Calculated properties

LDA run on TaKCsBr₄I₂ (I-4m2) (remark: doubtful: the cell and its end members may not have kept one structure) finished: formation energy referenced to the I4/mmm phases of Cs₂TaBr₄I₂ and K₂TaBr₄I₂ = 4.167 meV per atom